DFT results

## monoclinic BaTi2TeO8 (C2/m)
r2SCAN shifted to the HSE06 gap results
refractive index at 589 nm (along b): 1.80
refractive index at 589 nm (nearly perpendicular to the bc plane): 1.81
refractive index at 589 nm (at 9° from c): 1.96

## orthorhombic Ta13Mo3 (Amm2)
DFT (r2SCAN) results
permittivity at 633 nm (ε1): -0.64
permittivity at 633 nm (ε2): 16

## TlNiMo2O8 (P-3m1)
r2SCAN+U results
distance to the next valence band of its spin: 0.93 eV

## orthorhombic YAu3In (Pmmn)
DFT (r2SCAN) results
states at Fermi level with spin-orbit coupling: 0.36 per eV per atom

## orthorhombic Mn3Ge (Pmmn)
DFT (r2SCAN) results
absorption of a small sphere in water (400 to 700 nm): 13 μm²/μm³
absorption of a small sphere in water (700 to 1350 nm): 5.0 μm²/μm³

## monoclinic Sc4Cr2Si3C3 (C2/c)
DFT (r2SCAN) results
net moment: 0.0 μB per atom

## monoclinic Cs4AgAuO (P21/m)
DFT (r2SCAN) results
nearest neighbours (Cs–O): 2.59 Å
nearest neighbours (Cs–Au): 3.67 Å
nearest neighbours (Cs–Ag): 3.94 Å

## cubic SrLa3Ru (Pm-3m)
DFT (r2SCAN) results
field gradient Vzz (Sr): 0.00 ×10²¹ V/m²
field gradient Vzz (La): -0.83 ×10²¹ V/m²
field gradient's asymmetry (La): 0.00
quadrupole coupling size (La): 4.13 MHz
highest NQR line (La): 0.886 MHz
field gradient Vzz (Ru): 0.00 ×10²¹ V/m²

## orthorhombic Tl2AgVSe4 (Fddd)
r2SCAN+rVV10 results
nearest neighbours (V–Se): 2.29 Å
nearest neighbours (Ag–Se): 2.62 Å
nearest neighbours (Tl–Se): 3.21 Å

## rhombohedral Sc2MgAu4In (R-3m)
DFT (r2SCAN) results
remark: metallic, and in good metals electrons carry most of the heat
bulk over shear modulus: 3.29
longitudinal sound speed: 3.70 km/s
transverse sound speed: 1.72 km/s
mean sound speed: 1.94 km/s
Debye temperature: 217 K
minimum lattice thermal conductivity: 0.56 W/(m K)

## orthorhombic La2BiAsO6 (Cmc21)
DFT (r2SCAN) results
mean Bader basin volume (La): 19.5 Å³
mean Bader basin volume (Bi): 20.3 Å³
mean Bader basin volume (As): 16.8 Å³
mean Bader basin volume (O): 15.4 Å³

## monoclinic PdRhO4 (P21/c)
DFT (r2SCAN) results
states at the Fermi level: 0.13 per eV per atom

## tetragonal Sr2RhAu3In4 (P-4m2)
DFT (r2SCAN) results
nearest neighbours (Au–In): 2.69 Å
nearest neighbours (Rh–In): 2.69 Å
nearest neighbours (Sr–Au): 3.50 Å

## monoclinic Cs3KNa2I6 (C2/m)
r2SCAN+rVV10 results
mean Bader basin volume (Cs): 41.2 Å³
mean Bader basin volume (K): 22.5 Å³
mean Bader basin volume (Na): 11.2 Å³
mean Bader basin volume (I): 61.1 Å³

## monoclinic Sr3CaRu2O9 (P21/c)
DFT (r2SCAN) results
nearest neighbours (Ru–O): 1.88 Å
nearest neighbours (Ca–O): 2.22 Å
nearest neighbours (Sr–O): 2.50 Å

## monoclinic Sc5Al4 (C2/m)
DFT (r2SCAN) results
net moment: 0.0 μB per atom

## C2H8I2N4S2 (C2/c)
r2SCAN+rVV10 results
hole mass (at 9° from c): 0.93 m_e
hole mass (along b): 2.9 m_e
hole mass (at 9° from the normal to the bc plane): 6.4 m_e

## tetragonal Cs4Hg3Cl10 (I4/mmm)
r2SCAN+rVV10 results
mean Bader basin volume (Cs): 37.9 Å³
mean Bader basin volume (Hg): 19.0 Å³
mean Bader basin volume (Cl): 31.0 Å³

## BaCa2Ag4 (Immm)
DFT (r2SCAN) results
absorption of a small sphere in water (400 to 700 nm): 43 μm²/μm³
absorption of a small sphere in water (700 to 1350 nm): 5.5 μm²/μm³

## tetragonal CaWO4 (calcium tungsten oxide) (I41/a)
DFT (r2SCAN) results
shear modulus: 38.3 GPa
Young's modulus: 99.9 GPa
Poisson ratio: 0.30
density: 6.13 g/cm³
hydrostatic bulk modulus: 84.0 GPa
universal anisotropy index: 0.58
observed: shear modulus 37.4 GPa (scheelite, single crystal, 298 K, isotropic average), Young's modulus 96 GPa, Poisson's ratio 0.31 (tetragonal, 293 K, Hill average of single-crystal elastic constants), density 6.12 g/cm³ (tetragonal, 293 K, X-ray density), bulk modulus 76.5 GPa (scheelite, single crystal, 298 K, adiabatic)

## tetragonal La2CoNi3P4 (P-4m2)
DFT (r2SCAN) results
volume: 15 Å³ per atom

## orthorhombic InAsO4 (indium(III) arsenate) (Pnma)
DFT (r2SCAN) results
mean electron mass: 0.34 electron masses

## trigonal LaCoTcO6 (P312)
r2SCAN+U results
mean electron mass: 8.30 electron masses

## NaAg(BF4)2 (R-3)
r2SCAN shifted to the HSE06 gap results
onset of direct absorption at 1 per μm: 8.67 eV
calculated onset above band gap: 2.53 eV
onset of direct absorption at 10 per μm: 9.18 eV
direct absorption at 589 nm: 0.00 per μm
efficiency of an ideal solar cell 0.5 μm thick by direct absorption: 0.0 %